[HSE06 on r2SCAN+rVV10 geometries] planar-constrained hexagonal h-AlN with 8.33% of the cations replaced by Ca and 8.33% by Hf, in-plane cell vectors of the wurtzite phase's (0001) plane scaled by +3% biaxial strain, one special quasi-random Al40Ca4Hf4N48 cell (remark: this method missed its lab check): calculated VBM–CBM gap (counting any defect levels) = 3.00 eV